Calculated properties

DD-PBE0 on HSE06 geometries predicts that the complex formed by a substitutional germanium atom and a substitutional tellurium atom in diamond cubic Si (charge +1, spin 1/2, about C3v symmetry, nucleus: Te with 3 Si at 2.63 to 2.64 Å and 1 Ge at 2.73 Å, part of the defect, 2.73 Å from the atom with the most spin) (remark: probably depends on the cell's size; sensitive to the k-mesh; the isotropic part lacks core polarization) has an isotropic hyperfine constant a_iso of tellurium-125 of -3256 MHz and an anisotropic ¹²⁵Te hyperfine constant b (A∥ = a + 2b) of 1.20 MHz.